Computed values

Compound & Space group & System & Functional & Remark & CBM effective mass [m_e] & experimental value \\
\hline
monoclinic S2As2O9 & P2_1/c, monoclinic & - & r2SCAN+D3(BJ) & - & 1.46 & - \\
C4H11NO2S & Pmn21 & +1.12% shear strain between [100] and [001] & r2SCAN+D3(BJ)-ATM & - & 0.99 & - \\
triclinic C10H14O4Pd & P-1, triclinic & - & r2SCAN+rVV10 & doubtful & 5.97 & - \\
alpha-B & R-3m & +2.4% biaxial strain in the (11-20) plane, other dimensions held & r²SCAN & - & 0.56 & unstrained B (β-rhombohedral, R-3m): electron mass = 4.5 m_e \\
tetragonal BaCrO4 & I4_1/a, tetragonal & uniaxial [100] strain of -1% & PBEsol & - & 3.13 & - \\
IrAsTe & Pca21 & - & WC & - & 0.67 & - \\
monoclinic Sr3MoO6 & P2_1/c, monoclinic & - & PBEsol & - & 0.97 & - \\
orthorhombic Pb3O4 & Pbam, orthorhombic & +1% axial strain along [100] at fixed cross-section & HSE06 & - & 0.47 & - \\
Li2HAsS4 & P1 & - & HSE06 & - & 0.98 & - \\
cyclododecasulfur (S) & - & pressure: 6 GPa & rev-vdW-DF2 & - & 0.39 & - \\
ilmenite-type ZnTiO3 & R-3, rhombohedral & +3% (0001) biaxial strain & BLYP & doubtful & 3.40 & - \\
SiCl3 & R-3 & +1.5% shear strain between [1-100] and [11-20] & rev-vdW-DF2 & doubtful & 1.48 & - \\